First-principles data

Bi2Sb4O8Se (P-1) was studied in MACE-MPA-0 (machine-learned potential) (remark: without LO-TO splitting), where its highest zone-center phonon equals 650 cm⁻¹. MoPt₂Au₂ intermetallic (P3̄m1) (uniaxially strained by +2% along [11̄00], zero transverse strain) was studied in r2SCAN (remark: without LO-TO splitting), where its highest zone-center phonon equals 229 cm⁻¹. Within r2SCAN+rVV10, BaNiSn₃ intermetallic (I4mm) is found to have a formation energy of -0.53 eV per atom. Within evGW0@r2SCAN, tin silicide (SnSi₂) (I4̄m2) (+2% (001) biaxial strain, out-of-plane dimension fixed) is found to have a calculated band gap of 0.71 eV. HfRu₂Ga intermetallic (P4/mmm) was studied in HSE06 (remark: without LO-TO splitting), where its highest zone-center phonon equals 238 cm⁻¹. BiLaO₂Br₂ (P4mm) was studied in SCAN, where its volume equals 21.5 Å³ per atom. Within PET-OMAD-S (machine-learned potential), hexagonal GaInO₃ is found to have an elastic constant C44 of 89.86 GPa, a Poisson's ratio (Hill average) of 0.314, a longitudinal speed of sound in a polycrystal of 6.476 km/s, a transverse speed of sound in a polycrystal of 3.370 km/s and an elastic Debye temperature of 496.2 K. Within r2SCAN, Ta₂Nb intermetallic (I4/mmm) is found to have a density of states within about 0.2 eV of the Fermi level of 1.337 states/eV per atom, a mean Fermi velocity of 5.134 10⁵ m/s, a Drude plasma energy (mean over directions) of 8.297 eV, a Drude plasma energy (in the basal plane) of 8.608 eV, a Drude plasma energy (along c) of 7.638 eV and a resistivity times mean free path, ρλ (mean over directions) of 4.592 10⁻¹⁶ Ω m². Within LDA, Ga₂Se₂Te (R3̄m) (constrained to the Sb₂Se₂Te lattice) is found to have a lowest optical phonon at the zone centre (negative if imaginary) of -86.41 cm⁻¹. Within rVV10, WPtMo2S8 (P-6m2) is found to have a density of states within about 0.4 eV of the Fermi level of 0.255 states/eV per atom. In₅Ga intermetallic (C2/m) was studied in HSE06, where its calculated band gap equals 0.00 eV. Within r2SCAN0, Al₂NP (R3m) is found to have a calculated band gap of 1.27 eV. Sc3Cu2Zn (P4/mmm) (-1% uniaxial strain along [110]) was studied in HSE06 (remark: without LO-TO splitting), where its highest zone-center phonon equals 234 cm⁻¹. scandium aluminum silicide (Sc₂AlSi₂) (Immm) was studied in WC, where its density of states within about 0.2 eV of the Fermi level equals 0.512 states/eV per atom. LaZnAl (C2/m) was studied in LAK (remark: doubtful: it includes the strain energy of another functional's geometry), where its formation energy equals -0.38 eV per atom. Within HSE06, rubidium lead thallium bromide (RbPbTlBr₆) (P312) is found to have a calculated smallest direct gap of 2.587 eV.